HSE06 run on diamond cubic Si, S-Zn pair (S_{Si}–Zn_{Si}), charge +1, spin 1/2, about Cs symmetry, nucleus: Si with 4 Si at 2.36 to 2.37 Å, 3.83 Å from the atom with the most spin, mean of 2 alike (remark: probably depends on the cell's size; the isotropic part lacks core polarization) finished: isotropic hyperfine interaction with the ²⁹Si nucleus = -8.51 MHz, axial component b of the ²⁹Si hyperfine tensor (A∥ = a + 2b) = -4.53 MHz
PBEsol on HSE06 geometries run on 4H-SiC (P63mc, hexagonal), Al-Mg pair (Al_{Si}–Mg_{Si}), 4H polytype, charge 0, spin 3/2, on the hexagonal site of Si and the quasi-cubic site of Si, about Cs symmetry, nucleus: Si with 4 C at 1.86 to 1.89 Å, 3.69 Å from the atom with the most spin, mean of 2 alike (remark: the isotropic part lacks core polarization) finished: isotropic hyperfine interaction with the ²⁹Si nucleus = 5.47 MHz, axial component b of the ²⁹Si hyperfine tensor (A∥ = a + 2b) = -0.44 MHz